Crystal & Symmetry & System & Method & Remark & Result \\
\hline
LiIr & P-6m2 & (10-11) top surface, current in that plane and perpendicular to [-12-10], single crystal with fully diffuse surfaces & r2SCAN + a Boltzmann size-effect model & not checked against measurements; its bulk resistivity comes from a calculation that missed its lab check & square-wire resistivity at 295 K (5 nm wide) 3770 μΩ cm; square-wire resistivity at 295 K (10 nm wide) 2300 μΩ cm; square-wire resistivity at 295 K (20 nm wide) 1580 μΩ cm \\
V$_{3}$B$_{2}$ & #127 & (101) top surface, current in that plane and perpendicular to [010], single crystal with fully diffuse surfaces & r2SCAN + a Boltzmann size-effect model & not checked against measurements; its bulk resistivity comes from a calculation that missed its lab check & square-wire resistivity at 295 K (5 nm wide) 43.1 μΩ cm; square-wire resistivity at 295 K (10 nm wide) 26.9 μΩ cm; square-wire resistivity at 295 K (20 nm wide) 18.6 μΩ cm \\
CaCu5-type YCu$_{5}$ & #191 & averaged over orientations, single crystal with fully diffuse surfaces & r2SCAN+SOC + a Boltzmann size-effect model & not checked against measurements; its bulk resistivity comes from a calculation that missed its lab check & square-wire resistivity at 295 K (5 nm wide) 32.7 μΩ cm; square-wire resistivity at 295 K (10 nm wide) 21.1 μΩ cm; square-wire resistivity at 295 K (20 nm wide) 15.3 μΩ cm; square-wire resistivity at 295 K (50 nm wide) 11.9 μΩ cm \\
Ni2B & I4/mcm & (100) top surface, current along [001], single crystal with fully diffuse surfaces & r2SCAN + a Boltzmann size-effect model & not checked against measurements; its bulk resistivity comes from a calculation that missed its lab check & square-wire resistivity at 295 K (5 nm wide) 15.2 μΩ cm; square-wire resistivity at 295 K (10 nm wide) 10.7 μΩ cm; square-wire resistivity at 295 K (20 nm wide) 8.41 μΩ cm \\
Re$_{3}$N & #187 & (10-10) top surface, current in that plane and perpendicular to [-12-10], single crystal with fully diffuse surfaces & r2SCAN + a Boltzmann size-effect model & not checked against measurements; its bulk resistivity comes from a calculation that missed its lab check & square-wire resistivity at 295 K (5 nm wide) 16.5 μΩ cm; square-wire resistivity at 295 K (10 nm wide) 13.5 μΩ cm; square-wire resistivity at 295 K (20 nm wide) 12.1 μΩ cm \\
WC-type molybdenum phosphide & - & averaged over orientations, single crystal with fully diffuse surfaces & RPBE + a Boltzmann size-effect model & not checked against measurements; its bulk resistivity comes from a calculation that missed its lab check & square-wire resistivity at 295 K (5 nm wide) 34.6 μΩ cm; square-wire resistivity at 295 K (10 nm wide) 22.9 μΩ cm; square-wire resistivity at 295 K (20 nm wide) 17.0 μΩ cm; square-wire resistivity at 295 K (50 nm wide) 13.7 μΩ cm \\
B20 rhodium silicide & - & averaged over orientations, single crystal with fully diffuse surfaces & RPBE + a Boltzmann size-effect model & not checked against measurements; its bulk resistivity comes from a calculation that missed its lab check; leaves out conduction by topological surface states & square-wire resistivity at 295 K (5 nm wide) 224 μΩ cm; square-wire resistivity at 295 K (10 nm wide) 149 μΩ cm; square-wire resistivity at 295 K (20 nm wide) 110 μΩ cm; square-wire resistivity at 295 K (50 nm wide) 86.1 μΩ cm \\
rock-salt tantalum carbide & - & averaged over orientations, single crystal with fully diffuse surfaces & PBEsol + a Boltzmann size-effect model & not checked against measurements; its bulk resistivity comes from a calculation that missed its lab check; the phonons aren't converged & square-wire resistivity at 295 K (5 nm wide) 29.1 μΩ cm; square-wire resistivity at 295 K (10 nm wide) 21.8 μΩ cm; square-wire resistivity at 295 K (20 nm wide) 18.4 μΩ cm; square-wire resistivity at 295 K (50 nm wide) 16.5 μΩ cm \\
B27-titanium monoboride & - & (100) top surface, current in that plane and perpendicular to [010], single crystal with fully diffuse surfaces & r2SCAN + a Boltzmann size-effect model & not checked against measurements; its bulk resistivity comes from a calculation that missed its lab check & square-wire resistivity at 295 K (5 nm wide) 56.8 μΩ cm; square-wire resistivity at 295 K (10 nm wide) 38.6 μΩ cm; square-wire resistivity at 295 K (20 nm wide) 29.8 μΩ cm \\
CuAu-type LiBi & - & (111) top surface, current in that plane and perpendicular to [1-10], single crystal with fully diffuse surfaces & r2SCAN + a Boltzmann size-effect model & not checked against measurements; its bulk resistivity comes from a calculation that missed its lab check & square-wire resistivity at 295 K (5 nm wide) 46.1 μΩ cm; square-wire resistivity at 295 K (10 nm wide) 32.9 μΩ cm; square-wire resistivity at 295 K (20 nm wide) 26.0 μΩ cm \\
β-MgPd$_{3}$ & #221 & (001) top surface, current along [100], single crystal with fully diffuse surfaces & r2SCAN + a Boltzmann size-effect model & not checked against measurements; its bulk resistivity comes from a calculation that missed its lab check & square-wire resistivity at 295 K (5 nm wide) 26.7 μΩ cm; square-wire resistivity at 295 K (10 nm wide) 18.0 μΩ cm; square-wire resistivity at 295 K (20 nm wide) 13.1 μΩ cm \\
MgIn$_{3}$ & #221 & (110) top surface, current in that plane and perpendicular to [001], single crystal with fully diffuse surfaces & r2SCAN + a Boltzmann size-effect model & not checked against measurements; its bulk resistivity comes from a calculation that missed its lab check & square-wire resistivity at 295 K (5 nm wide) 25.1 μΩ cm; square-wire resistivity at 295 K (10 nm wide) 16.8 μΩ cm; square-wire resistivity at 295 K (20 nm wide) 12.4 μΩ cm \\
Ag$_{2}$ScAl & #225 & averaged over orientations, single crystal with fully diffuse surfaces & PBEsol + a Boltzmann size-effect model & not checked against measurements; its bulk resistivity comes from a calculation that missed its lab check & square-wire resistivity at 295 K (5 nm wide) 45.6 μΩ cm; square-wire resistivity at 295 K (10 nm wide) 31.3 μΩ cm; square-wire resistivity at 295 K (20 nm wide) 24.2 μΩ cm; square-wire resistivity at 295 K (50 nm wide) 20.2 μΩ cm \\
B2 ScAl & #221 & (001) top surface, current in that plane and perpendicular to [100], single crystal with fully diffuse surfaces & r2SCAN + a Boltzmann size-effect model & not checked against measurements; its bulk resistivity comes from a calculation that missed its lab check & square-wire resistivity at 295 K (5 nm wide) 52.7 μΩ cm; square-wire resistivity at 295 K (10 nm wide) 33.2 μΩ cm; square-wire resistivity at 295 K (20 nm wide) 23.4 μΩ cm \\
CuBe2 & Fd-3m & averaged over orientations, single crystal with fully diffuse surfaces & PBEsol + a Boltzmann size-effect model & not checked against measurements; its bulk resistivity comes from a calculation that missed its lab check & square-wire resistivity at 295 K (5 nm wide) 30.4 μΩ cm; square-wire resistivity at 295 K (10 nm wide) 17.9 μΩ cm; square-wire resistivity at 295 K (20 nm wide) 11.4 μΩ cm; square-wire resistivity at 295 K (50 nm wide) 7.48 μΩ cm \\
Heusler Ni$_{2}$ZrAl & - & averaged over orientations, single crystal with fully diffuse surfaces & RPBE + a Boltzmann size-effect model & not checked against measurements; its bulk resistivity comes from a calculation that missed its lab check; the lattice has imaginary phonons at 295 K in one or more functionals & square-wire resistivity at 295 K (5 nm wide) 80.3 μΩ cm; square-wire resistivity at 295 K (10 nm wide) 69.3 μΩ cm; square-wire resistivity at 295 K (20 nm wide) 64.1 μΩ cm; square-wire resistivity at 295 K (50 nm wide) 61.2 μΩ cm \\